Compound  Symmetry  Functional  ΔHf [eV per atom]
BeAs₂  C2/c, no. 15  r2SCAN  -0.24